Crystal, System, Functional, Remark, Log10 of the uptake rate on W(110) over that on SiO2 (150 °C), Log10 of the uptake rate on W(110) over that on SiO2 (250 °C), Log10 of the uptake rate on W(110) over that on SiO2 (350 °C)
bare W(110) versus amorphous SiO2 with 4.1 OH per nm², "initial uptake of tetrakis(dimethylamido)zirconium after the inhibitor aniline (100 Pa; a layer with a one-molecule gap in each cell wherever it stays), precursor at 10 Pa", transition-state theory on optB88-vdW//r²SCAN+rVV10 (no better than guessing on published processes), "r2SCAN+rVV10 missed its lab check on sticking probabilities; first steps on ideal surfaces, not a film's selectivity; one patch of a glass that a learned potential made; the slab has a lower form; this approach missed its lab check on selectivity; uptake on SiO2 may be too high; uptake on W(110) may be too high", 0.0, 0.0, 0.0